DFT results

formula  case  functional  remark  standard Gibbs energy change at 25 °C [kJ/mol]
aqueous conversion of [Sb(SO4)(OH)(H2O)2] (seesaw, singlet, ligand bound by 1 sulfuryl O) to [Sb(SO4)(OH)(H2O)] (seesaw, singlet, ligand bound by 2 sulfuryl O)  balanced by liquid water; ligand, in any protonation state: sulfate  LC-ωPBE-D3(BJ)/SMD//B3LYP-D4 with no outer waters  not checked against measurements  -4.7
aqueous conversion of [Y(C2O4)(H2O)7]⁺ (tricapped trigonal prismatic, singlet, ligand bound by 2 carboxyl O) to [Y(C2O4)(H2O)6]⁺ (square antiprismatic, singlet, ligand bound by 2 carboxyl O)  balanced by liquid water; ligand, in any protonation state: oxalate  LC-ωPBE-D3(BJ)/SMD//B3LYP-D4 with no outer waters  not checked against measurements  -23.4
aqueous conversion of [Fe(C4H5NO4)(H2O)3]⁺ (octahedral, sextet, ligand bound by 1 amine N and 2 carboxyl O) to [Fe(C4H5NO4)(H2O)4]⁺ (capped trigonal prismatic, sextet, ligand bound by 1 amine N and 2 carboxyl O)  balanced by liquid water; ligand, in any protonation state: iminodiacetate  ωB97M-V/SMD//B3LYP-D4 with no outer waters  not checked against measurements  23.3
aqueous conversion of [WO2(HPO4)(OH)(H2O)2]⁻ (octahedral, singlet, ligand bound by 1 phosphoryl O, protonated at phosphoryl O) to [WO2(HPO4)(OH)(H2O)]⁻ (octahedral, singlet, ligand bound by 2 phosphoryl O, protonated at phosphoryl O)  balanced by liquid water; ligand, in any protonation state: phosphate  ωB97M-V/SMD//B3LYP-D4 with 12 explicit outer waters and a learned potential's vibrations  not checked against measurements; unsure by about 10 kJ/mol  6.0
the aqueous conversion of [WO(O2)(OH)2(H2O)2] (distorted pentagonal bipyramidal, singlet, ligand bound by 2 O) to [WO(O2)(OH)2(H2O)] (octahedral, singlet, ligand bound by 2 O)  balanced by liquid water; ligand, in any protonation state: peroxide  LC-ωPBE-D3(BJ)/SMD//B3LYP-D4 with no outer waters  not checked against measurements  1.6
the aqueous conversion of [WO2(C2H3O2)(OH)2(H2O)]⁻ (distorted octahedral, singlet, ligand bound by 1 carboxyl O) to [WO2(C2H3O2)(OH)2]⁻ (octahedral, singlet, ligand bound by 2 carboxyl O)  balanced by liquid water; ligand, in any protonation state: acetate  PBE0-D3(BJ)/SMD//B3LYP-D4 with no outer waters  not checked against measurements  -3.8
aqueous conversion of [Ce(OH)(H2O)7]²⁺ (dodecahedral, doublet) to [Ce(OH)(H2O)5]²⁺ (octahedral, doublet)  balanced with H2O(l)  LC-ωPBE-D3(BJ)/SMD//B3LYP-D4 with no outer waters  not checked against measurements  -2.2
aqueous conversion of [Y(C5H7O2)(H2O)6]²⁺ (dodecahedral, singlet, ligand bound by 2 carbonyl O) to [Y(C5H7O2)(H2O)7]²⁺ (tricapped trigonal prismatic, singlet, ligand bound by 2 carbonyl O)  balanced by liquid water; ligand, in any protonation state: acetylacetonate  ωB97M-V/SMD//B3LYP-D4 with no outer waters  not checked against measurements  12.3
aqueous conversion of [In(C2H7NO)(H2O)4]³⁺ (octahedral, singlet, ligand bound by 1 alcohol OH and 1 amine N, protonated at coordinated alcohol O) to [In(C2H8NO)(OH)(H2O)5]³⁺ (pentagonal bipyramidal, singlet, ligand bound by 1 alcohol OH, protonated at amine N and coordinated alcohol O)  balanced by liquid water; ligand, in any protonation state: ethanolamine  ωB97M-V/SMD//B3LYP-D4 with 12 explicit outer waters and a learned potential's vibrations  not checked against measurements; unsure by about 10 kJ/mol; a structure keeps a stray imaginary mode  22.0
aqueous conversion of [Ga(HCO3)(OH)(H2O)4]⁺ (octahedral, singlet, ligand bound by 1 O, protonated at O) to [Ga(HCO3)(OH)(H2O)3]⁺ (octahedral, singlet, ligand bound by 2 O, protonated at O)  balanced by liquid water; ligand, in any protonation state: carbonate  ωB97M-V/SMD//B3LYP-D4 with no outer waters  not checked against measurements  6.6
the aqueous conversion of [Hf(NO3)(OH)3(H2O)3] (capped octahedral, singlet, ligand bound by 1 O) to [Hf(NO3)(OH)3(H2O)] (octahedral, singlet, ligand bound by 2 O)  balanced by liquid water; ligand, in any protonation state: nitrate  LC-ωPBE-D3(BJ)/SMD//B3LYP-D4 with no outer waters  not checked against measurements  -25.6
aqueous conversion of [Cu(CH3S)(H2O)2] (trigonal planar, singlet, ligand bound by 1 thiol S) to [Cu(CH3S)(H2O)2] (T-shaped, singlet, ligand bound by 1 thiol S)  ligand, in any protonation state: methanethiolate  ωB97M-V/SMD//B3LYP-D4 with 12 explicit outer waters and a learned potential's vibrations  not checked against measurements; unsure by about 10 kJ/mol  6.0